With rev-vdW-DF2, we obtain for the band of the bend of OH bonded to Si (mixed with the Si-O stretch of OH bonded to Si; motion of the slab's own bonds; the lower in wavenumber of 2 such; 4 modes per cell) at the reacting site before the step Ge-O-H* + HfCl4 → Ge-O-HfCl3* + HCl (earlier: GeCl4 binds at O-H and loses Cl as HCl, then H2O replaces the grafted group's Cl with OH, releasing HCl (three times)) on α-cristobalite SiO2(101) with 4.9 single silanols per nm² (1.6 nm² cell) (remark: such values missed their lab check in r2SCAN+rVV10) an intensity-weighted mean harmonic frequency of 960 cm-1.